With r2SCAN+rVV10, we obtain for cesium sodium thallium bromide (Cs<sub>2</sub>NaTl<sub>3</sub>Br<sub>6</sub>) [C2/m] an electron mass (at 4° from a) of 0.41 m_e, an electron mass (along b) of 0.45 m_e and an electron mass (at 4° from the normal to the ab plane) of 0.71 m_e.

Calculations on Li2Be2O3 [C2/c] with r²SCAN yield an electron mass (at 5° from [10−1]) of 0.67 m_e, an electron mass (along b) of 0.69 m_e and an electron mass (at 24° from the normal to the ab plane) of 0.89 m_e.

With r2SCAN+rVV10, we obtain for C12H9BrO [Cc] an electron mass (at 3° from c) of 1.5 m_e, an electron mass (along b) of 1.7 m_e and an electron mass (at 3° from the normal to the bc plane) of 7.9 m_e.

Calculations on CaGdO(BO3) [Pnma] with r²SCAN yield an electron mass (along b) of 0.46 m_e, an electron mass (along c) of 0.77 m_e and an electron mass (along a) of 0.93 m_e.